Calculated properties

formula; symmetry; system; theory; remark; electron band mass [m0]
C7H7ClO4; P-1; at 2 GPa; HSE06+D3(BJ); doubtful: the cell isn't fully relaxed; 4.90
CH4; I-43m; -; non-SCC DFTB+LJ (tight binding); doubtful; 5.01
LiCu2TaSeS3; No. 44; -; r²SCAN; -; 1.06
LuTaSe4; P2/c; +1.8% shear strain between [001] and [010]; GGA-PBEsol; -; 1.30